First-principles data

crystal	space group	case	theory	density of states within about 0.4 eV of the Fermi energy [states/eV per atom]
TaSi₂	P3₂12	vanadium substitutional on Si, 1 out of 18	PBEsol	0.354
AuRu₂Sc₃	P4/mmm	-	PBEsol	0.430
ordered Hf₀.₅Ti₀.₅PdCuAl	P4̄m2	-	LAK	0.398
Nb₆TaC₂N₅	P6̄m2	O substitutional on N (ON) (site 1 of 3), 20% O substitution	HISS+SOC	0.192
ordered Ba₀.₅Sr₀.₅Zn	P4/mmm	neutral Sr antisite on the Ba site (SrBa), supercell size: 32 atoms	BEEF-vdW	0.779
Au2Ni3Sn2	R-3m	neutral Au interstitial, 28-atom cell	PBEsol	0.462
Y4ScSe7	Cm	-	r2SCAN	0.221
V₂Zr₃C₅	C2/m	N substitutional on C (N_{C}) (next to 3 V and 3 Zr), 1 out of 15	LDA	0.378